DFT results

W4Mo5 [I4/mmm] | r2SCAN | plasma frequency: 7.41 eV | rms Fermi velocity: 8.48 ×10⁵ m/s | resistivity times mean free path: 8.11 ×10⁻¹⁶ Ω m² | lowest plasma frequency: 7.27 eV | highest plasma frequency: 7.68 eV | resistivity times mean free path along best axis: 7.54 ×10⁻¹⁶ Ω m²